Computed values

As measured, undoped SiO2 (quartz, P3121) has a band gap of 9.0 eV (approximate).
Task: estimate the DFT (PBEsol) result for Nb substituting for Si (site 2 of 4) in SiO2 [P1] (25% Nb).
Answer: theoretical largest eigenvalue gap in the neighborhood of the Fermi level 3.443 eV and theoretical occupied-unoccupied gap 1.078 eV

Q: What does DFT (r2SCAN) give for a (010) slab of Ag₅Cu₄ [#42] (slab thickness = 5.9 Å)?
A: The specific surface energy is 1.08 J m-2.

Task: estimate the DFT (PBEsol) result for nitrogen replacing oxygen (NO) in BaW₄O₁₂ [#229] (1 in every 24 substituted).
Answer: DOS within ~0.4 eV of EF 0.137 states/eV per atom

Q: What does HSE06+D3 give for a nanosheet of ordered HfS₁.₅Te₀.₅ [#6] (2L)?
A: The theoretical energy gap is 0.45 eV.

Q: What does PET-OMat-S (machine-learned potential) give for Ir₁₂Co₂Ni [#87]?
A: The V/N is 13.8 Å³ per atom.

Q: What does r²SCAN+rVV10 give for silver replacing zinc (AgZn) in ZnMn₃O₇ [#148] (1 in every 4 substituted) (remark: not the ground state)?
A: The total spin magnetic moment of the cell is 35 Bohr magnetons and the largest on-site spin moment is 2.641 Bohr magnetons.

Q: What does DFT (r2SCAN) give for tin replacing arsenic (SnAs) in CuGeAsTe [#160] (1 in every 7 substituted)?
A: The length of lattice vector a is 4.118 Å, the c-axis lattice parameter is 20.27 Å, the average bond length at the dopant site (4 nearest neighbors) is 2.658 Å and the change in average atomic volume is 1.011 %.

Q: What does hybrid DFT (HSE06) give for nitrogen replacing oxygen (NO) (next to 1 Nb) in ZrNbO₄F [#17] (1 in every 16 substituted) (remark: doubtful: it includes the strain energy of another functional's geometry)?
A: The ΔE_sub is 5.37 eV.

Q: What does DFT (PBEsol) give for a neutral palladium vacancy (VPd) (13-fold site) in Zr₃Pd₂Zn [#99] (24-atom supercell)?
A: The DOS within ~0.4 eV of EF is 0.808 states/eV per atom.

Task: estimate the DFT (r2SCAN) result for a neutral titanium vacancy (VTi) in Zn₂TiO₄ [#227] (28-atom supercell).
Answer: total spin magnetic moment of the cell 4 Bohr magnetons and largest on-site spin moment 0.693 Bohr magnetons

Task: estimate the hybrid DFT (HSE06) result for a (110) slab of RhNi₄ [#139] (slab thickness = 7.2 Å) (remark: doubtful: the run may have ended in a false, metastable or unconverged electronic or spin state).
Answer: electron work function 4.48 eV

Q: What does DFT (r2SCAN) give for niobium replacing yttrium (NbY) in YB₆ [#221] (1 in every 8 substituted) (remark: doubtful)?
A: The DOS within ~0.4 eV of EF is 0.132 states/eV per atom.

Q: What does DFT-LDA give for bromine replacing selenium (BrSe) (site 1 of 3) in ordered PtS₀.₅Se₁.₅ [#156] (dopant: Br, 3.7%)?
A: The DOS within ~0.4 eV of EF is 0.291 states/eV per atom.

Task: estimate the WC result for Te substituting for Se in Ag2HgSiS2Se2 [C2] (1 in 8).
Answer: theoretical largest eigenvalue gap in the neighborhood of the Fermi level 0.232 eV and theoretical occupied-unoccupied gap 0.232 eV

Task: estimate the DFT (PBEsol) result for Mn5Ni [P-62m].
Answer: ΔHf -0.05 eV/atom

Q: What does DFT (r2SCAN) give for a (100) slab of BaIn₂Ga₂ [#139] (slab thickness = 4.7 Å)?
A: The specific surface energy is 0.67 J m-2.

Q: What does SCAN+rVV10 give for a (010) slab of RuBiSb [#14] (slab thickness = 10.2 Å) (remark: doubtful: it includes the strain energy of another functional's geometry)?
A: The specific surface energy is 1.27 J m-2.

Q: What does DFT (r2SCAN) give for the (110) surface of VMoFe2 [P4/mmm] (3.9 Å film) (remark: doubtful)?
A: The electron work function is 4.00 eV.

Q: What does DFT (r2SCAN) give for a neutral calcium antisite on the lanthanum site (CaLa) in CaLa₂Cu₂Al₇ [#12] (36-atom supercell)?
A: The average outward relaxation of the first-neighbor shell around the defect is -0.006 Å and the displacement d_max of the most displaced host atom is 0.033 Å.

Task: estimate the DFT (PBEsol) result for IrCo₄Al₅ [#65].
Answer: length of lattice vector a 4.049 Å, b 20.17 Å and c-axis lattice parameter 2.878 Å

Q: What does hybrid DFT (HSE06) give for rhenium replacing niobium (ReNb) in NbRh [#123] (1 in every 16 substituted) (remark: doubtful)?
A: The ΔE_sub is -0.35 eV.

Q: What does DFT (r2SCAN) give for Zr₂TiGeO₈ [#44]?
A: The V/N is 11.4 Å³ per atom.

Task: estimate the DFT-LDA result for AgAuCu₂F₁₂ [#5].
Answer: largest on-site spin moment 0.001 Bohr magnetons

Q: What does DFT (PBEsol) give for a neutral phosphorus vacancy (VP) in skutterudite RhP₃ (32-atom host supercell, Rh-rich regime)?
A: The defect formation energy is 2.71 eV.

Task: estimate the DFT (PBEsol) result for a (110) slab of CdSn₃Se₄ [#123] (slab thickness = 8.8 Å).
Answer: electron work function 3.97 eV

Task: estimate the DFT (PBEsol) result for LaIrSbO6 [P312].
Answer: elastic tensor component C13 106.0 GPa, elastic tensor component C33 159.4 GPa, elastic tensor component C44 58.22 GPa, largest on-site spin moment 0.509 Bohr magnetons, νH 0.344 and polycrystalline P-wave velocity 5.372 km s⁻¹

Q: What does MACE-MPA-0 (machine-learned potential) give for a neutral platinum vacancy (VPt) (site 1 of 2) in Pt₂Ni₁₂Si₇ [#174] (supercell size: 42 atoms, reference: pure elements)?
A: The defect formation energy is 1.09 eV.

As measured, bulk BaO (NaCl type, Fm-3m) has a smallest direct gap of 3.98 eV (single crystal, 2 K, direct gap at X point).
Task: estimate the hybrid DFT (HSE06) result for a (10-10) slab of NiAs-type BaO [#194] (slab thickness = 6.5 Å).
Answer: theoretical lowest direct bandgap 1.940 eV

Task: estimate the DFT-LDA result for YRh₂Ga₂ [#129].
Answer: DOS within ~0.2 eV of EF 0.512 states/eV per atom

In the lab, Ga0.5In0.5P (alloy, F-43m) shows a band gap of 1.9 eV (298 K, direct, random alloy (disordered Ga/In)).
Q: What does DFT (PBEsol) give for InGaP2 [Cm]?
A: The theoretical largest eigenvalue gap in the neighborhood of the Fermi level is 0.984 eV and the theoretical occupied-unoccupied gap is 0.984 eV.

Task: estimate the TPSS result for iridium replacing titanium (IrTi) (next to 9 Pd and 5 Ti) in Ti₃Pd₅ [#123] (1 in every 12 substituted).
Answer: DOS within ~0.4 eV of EF 0.690 states/eV per atom

Task: estimate the DFT (r2SCAN) result for phosphorus replacing oxygen (PO) (site 1 of 3) in Sr₂SnO₄ [#138] (1 in every 16 substituted).
Answer: ΔE_sub 7.41 eV